Simulation summary

We ran HSE06 ΔSCF on r2SCAN+rVV10 geometries on a Hf atom (bonded to 4 Cl, and to 2 F of the surface) of intact adsorbed HfCl4 on amorphous HfO2 with 6.7 F per nm² (coverage 0.84 per nm²) (remark: its lab check passed, but had no case like this; one small patch, and a learned potential made the glass; the surface is metastable, as it has a lower form; a bond of the surface opens; less sure for a transition metal in a compound) and found that its Hf 4f7/2 BE shift from the substrate signal is 1.04 eV.